Computed values

Formula & Symmetry & Case & Theory & Result \\
\hline
β-NaFeO2-type ZnGeN$_{2}$ & - & - & DFT (PBEsol) & longest distance from N to its first shell of neighbours 2.036 Å \\
Sc$_{5}$In$_{3}$N$_{8}$ & Pmm2 & uniaxial strain ε = +2.4% along [010] & DFT (PBE) & longest distance from N to its first shell of neighbours 2.420 Å; mean transverse strain -0.642 % \\
GaAl$_{3}$N$_{4}$ & Pm & uniaxial strain ε = +3.6% along [100] & DFT (PBEsol) & longest distance from N to its first shell of neighbours 1.970 Å; mean transverse strain -0.867 % \\
SiGe5N8 & Pm & +0.75% uniaxial strain along [001] & r2SCAN meta-GGA & longest distance from N to its first shell of neighbours 1.875 Å; mean transverse strain -0.209 % \\
Y$_{3}$ScIn$_{2}$N$_{6}$ & Pmmm & - & r2SCAN meta-GGA & longest distance from N to its first shell of neighbours 2.438 Å \\
TaNb$_{2}$N$_{3}$ & Amm2 & - & DFT (PBEsol) & longest distance from N to its first shell of neighbours 2.232 Å \\
Hf$_{2}$TiCN$_{2}$ & Imm2 & (001) biaxial strain, ε = +2.25% & r2SCAN meta-GGA & longest distance from N to its first shell of neighbours 2.296 Å; strain normal to the (001) plane -1.150 % \\
Ge$_{3}$Si$_{3}$N$_{8}$ & Imm2 & (001) biaxial strain, ε = +2% & r2SCAN meta-GGA & longest distance from N to its first shell of neighbours 2.009 Å; strain normal to the (001) plane -1.533 % \\
Ta$_{3}$N$_{5}$ & Imm2 & - & r2SCAN meta-GGA & longest distance from N to its first shell of neighbours 2.336 Å \\